r2SCAN run on CrInCs2I2Cl4 [I4/mmm] finished: calculated band gap E_g = 0.82 eV